* the gas-phase reaction [GaH]2 → 2 GaH: a collision-limit estimate on CCSD(T)//PBE0-D3(BJ) (remark: not checked against measurements) upper bound on log10(k∞/s⁻¹) at 200 °C 3.5, upper bound on log10(k∞/s⁻¹) at 300 °C 5.6, upper bound on log10(k∞/s⁻¹) at 400 °C 7.1